DFT results

With BEEF-vdW, we obtain for vanadium substituting for Cr (site 1 of 2) in Cr3C2 [Cmcm, orthorhombic] (1 in every 18 substituted) (remark: doubtful: it includes the strain energy of another functional's geometry) a substitution energy of -0.6 eV.
With r2SCAN, we obtain for Ca3CrN3(001) [Cmcm, orthorhombic] (film thickness 5.0 Å) an electron affinity of 2.7 eV.
With PBEsol, we obtain for Zr substituting for Cu (ZrCu) (site 1 of 2) in kesterite Cu2ZnSnS4 (1 in every 8 substituted) a substitution energy of -0.2 eV.
With r2SCAN, we obtain for Al substituting for Be (AlBe) (next to 10 Be, 1 Ni and 3 Zn) in Be6NiZn [R-3m, rhombohedral] (1 in every 24 substituted) a lattice constant a of 3.704 Å, a lattice constant c of 18.45 Å, a mean distance from the doped site to its 14 nearest neighbours of 2.513 Å and a change in volume per atom of 2.989 %.
With B3PW91, we obtain for PtSSe [R-3m] a calculated widest gap near the Fermi level of 1.066 eV and a calculated gap between filled and empty levels of 1.066 eV.
With LDA, we obtain for a neutral N vacancy (VN) (site 1 of 5) in Ga6Al2N5As3 [P1, triclinic] (supercell of 32 atoms) a density of states within about 0.4 eV of the Fermi level of 0.130 states/eV per atom.
Calculations on Zr2TaNb2Fe [C2/m] with BEEF-vdW yield a volume of 19 Å³ per atom.
With r2SCAN, we obtain for CaRuPb2O6 [P21/c] a mean distance from Ca to its 6 nearest neighbours of 2.326 Å.